Calculated properties

InGaZnO4 (indium gallium zinc oxide) in P2/m, monoclinic, point defect Zn_{In}, Ga and Zn ordered in rows, charge 0, spin 1/2, on the In site with 6 O at a mean 2.19 Å, about C2h symmetry, nucleus: In with 6 O at 2.16 to 2.23 Å, 2.18 Å from the atom with the most spin, mean of 2 alike by HSE06 (remark: the isotropic part lacks core polarization) → Fermi contact hyperfine parameter a of ¹¹⁵In -65.0 MHz, ¹¹⁵In anisotropic HF coupling A_aniso (A∥ = A_iso + 2A_aniso) 0.72 MHz
bixbyite diindium trioxide in Ia-3, cubic, point defect Fe_{In}, charge +2, spin 3/2, on the In site with 6 O at a mean 2.18 Å, about S6 symmetry, nucleus: In with 6 O at 2.17 to 2.23 Å, 5.07 Å from the atom with the most spin, mean of 6 alike by HSE06 (remark: the isotropic part lacks core polarization) → Fermi contact hyperfine parameter a of ¹¹⁵In 1.20 MHz, ¹¹⁵In anisotropic HF coupling A_aniso (A∥ = A_iso + 2A_aniso) 0.13 MHz
zinc-blende indium monophosphide, point defect Va_{In}, charge -2, spin 1/2, about C3v symmetry, nucleus: In with 4 P at 2.51 to 2.59 Å, 4.9 Å from the atom with the most spin, mean of 6 alike by r²SCAN on HSE06 geometries (remark: the isotropic part lacks core polarization; in a test radical the isotropic part was over 25% off the all-electron value) → Fermi contact hyperfine parameter a of ¹¹⁵In -9.64 MHz, ¹¹⁵In anisotropic HF coupling A_aniso (A∥ = A_iso + 2A_aniso) 0.24 MHz
diamond cubic Si in Fd-3m, B on Si's site next to In on Si's site, charge -1, spin 1/2, about C3v symmetry, nucleus: In with 1 B at 2.46 Å and 3 Si at 2.56 Å, part of the defect, 2.46 Å from the atom with the most spin by PBEsol on HSE06 geometries (remark: the isotropic part lacks core polarization) → Fermi contact hyperfine parameter a of ¹¹⁵In 27.2 MHz, ¹¹⁵In anisotropic HF coupling A_aniso (A∥ = A_iso + 2A_aniso) 55.2 MHz